First-principles data

Cd2HgBeTe4 (Cm) by DFT (PBEsol) -> hole effective mass (harmonic mean over directions) 0.147 mₑ
NbS (I41md) by PET-MAD-S 1.6 (machine-learned potential) -> compression modulus 174 GPa
NbCu2Co (P4/mmm) by PET-OMat-S (machine-learned potential) (remark: without LO-TO splitting) -> highest Γ-point phonon frequency 231 cm^-1
Fe2Ga2O5 (P-3m1) by BEEF-vdW -> DOS within ~0.2 eV of E_F 0.355 states/eV per atom, spin polarization ratio near the Fermi energy -89.18 %, max. atomic spin moment m_s 3.678 μB
spinel ZnGa2O4 (Fd-3m), +1% biaxial strain in the (001) plane by hybrid DFT (HSE06) -> calculated minimum direct band gap 4.474 eV, E(ε) − E(0) 1.369 meV/atom, avg. in-plane stress (+ = tension) 2.273 GPa
Pt2In (P63/mmc) by r²SCAN+SOC -> volume 16.9 Å3/atom
RuAlC (P21/m) by DFT (r2SCAN) -> theoretical density 6.356 g/cm3, avg. NN distance r_NN 1.940 Å, a 4.453 Å, unit-cell edge length b 4.791 Å, unit cell dimension c 7.204 Å, lattice parameter β (conventional cell) 107.8 degrees
fergusonite LuNbO4 (C2/c), +1% uniaxial strain along [010] by DFT (PBEsol) -> calculated E_gap 3.54 eV
MgIrZn2O6 (R3), at a pressure of 10 GPa by MS1 -> DOS within ~0.2 eV of E_F 0.599 states/eV per atom
C20Br14N4 (P-1), at a pressure of 3 GPa by MGGAC -> calculated E_gap 1.51 eV
HfCuSn (P63/mmc) by r²SCAN+rVV10 -> DOS within ~0.2 eV of E_F 0.318 states/eV per atom
NiMg3 (Pm-3m) by DFT-LDA -> volume 16.4 Å3/atom
Mn2Rh3Ge (P63/mmc), on the lattice of Mn2Co3Ge by DFT-LDA -> calculated E_gap 0.00 eV
Cs2TlCl5 (I4mm), +1.5% uniaxial strain along [110], other dimensions held by hybrid DFT (HSE06) -> calculated minimum direct band gap 3.723 eV, hole effective mass (harmonic mean over directions) 2.909 mₑ, E(ε) − E(0) 0.078 meV/atom, uniaxial stress (tension positive) 0.139 GPa
FeB-type MnB (Pnma), biaxially strained by +1.5% in the (010) plane by PBEsol+SOC -> total magnetic moment per atom 0.95 μ_B/atom; vs measured: unstrained MnB (Pnma): saturation moment per atom = 0.96 μB (extrapolated to 0 K)
Fe2Pd5 (C2/c), [010] axis strained uniaxially by -2.4% by DFT (r2SCAN) -> DOS within ~0.4 eV of E_F 0.659 states/eV per atom, spin polarization ratio near the Fermi energy -60.43 %, max. atomic spin moment m_s 3.394 μB
ZnAlInS2Te2 (C2) by B3LYP -> calculated E_gap 2.14 eV
MnFe2PdCo2 (P4mm) by rVV10 -> formation energy -0.01 eV atom⁻¹
Ir5Ni4 (I4/mmm), cell parameters taken from Co5Ni4 by DFT (PBEsol) -> DOS within ~0.2 eV of E_F 1.298 states/eV per atom
As4Te3 (R-3m), biaxially strained by +1.6% in the (0001) plane by DFT (r2SCAN) -> DOS within ~0.2 eV of E_F 0.066 states/eV per atom, E(ε) − E(0) 3.576 meV/atom, avg. in-plane stress (+ = tension) 1.360 GPa
PrFeSiGe (Amm2), [001] axis strained uniaxially by -3% by DFT (PBEsol) -> calculated E_gap 0.00 eV
Li2CuCl3 (I4/mmm) by DFT-LDA (remark: doubtful: it includes the strain energy of another functional's geometry) -> formation energy -1.45 eV atom⁻¹
CoCu (Pm-3m) by DFT (PBEsol) -> total magnetic moment per atom 0.73 μ_B/atom
HfTi7O16 (P1), -2% uniaxial strain along [001] by DFT (PBEsol) -> calculated E_gap 2.37 eV
NaGaCl3Br (Cm), -3.6% uniaxial strain along [010], other dimensions held by PBE0 -> calculated minimum direct band gap 6.052 eV
Sc5HfCu4 (P4/mmm) by MGGAC -> DOS within ~0.2 eV of E_F 0.750 states/eV per atom
NiRuCu3 (Imm2), +2.25% shear, axes [010] and [100] by PET-MAD-S 1.6 (machine-learned potential) -> E(ε) − E(0) 2.092 meV/atom, tangential stress 2.579 GPa
Cr2Ru3Sn (P4/mmm) by DFT (r2SCAN) -> total magnetic moment per atom 0.66 μ_B/atom
C10H8Br2F2Sb2Pt (P-1), biaxially strained by +1% in the (100) plane by rVV10 -> E(ε) − E(0) 0.235 meV/atom, avg. in-plane stress (+ = tension) 0.277 GPa
Sr2Au6Ge (Fm-3m) by DFT (r2SCAN) -> volume 22.5 Å3/atom
K2NiCl5 (I4mm) by DFT (PBEsol) -> formation energy -1.31 eV atom⁻¹
Al4NbGa3 (I4/mmm) by DFT (r2SCAN) -> volume 16.3 Å3/atom